Computed values

Calculations on C15 LaRu2 (Fd-3m) with DFT-PBE yield a unit-cell edge length a of 7.709 Å, a mass per unit volume of 9.890 g/cm^3, an average distance from each atom to its closest neighbor of 2.882 Å and an average distance from Ru to its 6 nearest neighbors of 2.725 Å. When LaRu2 (Fd-3m) is measured, a = 7.702 Å (cubic Laves phase, MgCu2 type). Calculations on a nanosheet of Sn2GeZnO4 (Pm) (1-layer slab) with optB88-vdW (remark: doubtful) yield a conduction-band effective mass of 3.81 m₀. With DFT-PBEsol, we obtain for the (100) surface of orthorhombic palladium monosilicide (thickness t = 5.6 Å) a work function of 4.89 eV. Calculations on the (110) surface of orthorhombic tridymite (SiO2) (C2221) (13.2 Å film) with DFT-r2SCAN yield an electron affinity of 4.18 eV. When SiO2 (amorphous) is measured, the electron affinity is 0.9 eV (300 K, approximate). With DFT (LDA), we obtain for the (11-20) surface of KYS2 (R-3m) (thickness t = 10.1 Å) (remark: doubtful: it includes the strain energy of another functional's geometry) a γ_surf of 0.85 J m-2. With PBE+D3(BJ), we obtain for the point defect V_Se⁰ (site 2 of 2) in Mo2SSe2Te (P3m1) (24-site supercell) (remark: doubtful) a total spin moment ms of the cell of 0.123 μB and a maximum spin magnetic moment on a single atom of 0.032 μB. With DFT-PBEsol, we obtain for Y2Sc3N5 (Immm) a unit-cell edge length a of 3.274 Å, a lattice parameter b of 4.650 Å and a c-axis length of 16.40 Å. Calculations on the point defect V_Ta⁰ in ditantalum pentoxide (Cmmm) (28-site supercell) with DFT-PBEsol (remark: doubtful: the moment doesn't fit the electron count, so bands are partly filled on this k-mesh) yield a total spin moment ms of the cell of 2.008 μB and a maximum spin magnetic moment on a single atom of 0.829 μB.